Calculated properties

Crystal  Symmetry  Case  Functional  DOS near E_F (about ±0.4 eV) [states/eV per atom]
Na2TiNi2S4  P-1  Pt substituting for Ni, 1 in 6  BEEF-vdW  0.549